CuNiIn3 in P3m1, trigonal; TM; average volume per atom: 17.9 Å³/atom
AuAlSnS4 in I-4; GGA-PBEsol; C13: 32.60 GPa; C33: 56.87 GPa; C44: 16.96 GPa; VRH Poisson's ratio: 0.323; longitudinal sound speed in the polycrystalline material: 3.409 km/s; transverse acoustic velocity vT in polycrystalline form: 1.744 km/s
W4Si3C in Fmm2, orthorhombic; RPA@r2SCAN; WC–WSi mixing energy (P-6m2 endmembers as reference): 280.4 meV atom⁻¹
CaLi2In in Fm-3m, cubic; r²SCAN; electron-phonon resistivity at 300 K: 32.7 micro-ohm cm
HfZrW2Ge2 in I4mm, tetragonal; HSE; frequency of the lowest Γ-point optical mode (negative values denote imaginary frequencies): 104.0 cm^-1
Ca2AuN in R-3m, rhombohedral; HSE; theoretical lowest direct bandgap: 1.340 eV
CaTiNi2 in P4/mmm, tetragonal; MS-PBEl; density of states N(E) averaged over approximately EF ± 0.2 eV: 0.684 states/eV per atom; Fermi-surface average of vF: 3.323 10⁵ m/s
Y3NiAg2 in C2/m; r²SCAN; theoretical energy gap: 0.00 eV
CCl2F2 in Fdd2, at 1.5 GPa; DD-r2SCANH; theoretical energy gap: 9.92 eV
Au2AgSn2 in P3m1, trigonal, on the lattice of Pd2AgSn2; r²SCAN; theoretical energy gap: 0.00 eV
Ti4ZnInN2 in P-6m2, hexagonal; HSE (remark: without LO-TO splitting); ω_max(Γ): 608 cm^-1
TeAsBr in P3m1, trigonal; HLE17; electron band mass: 0.29 m_0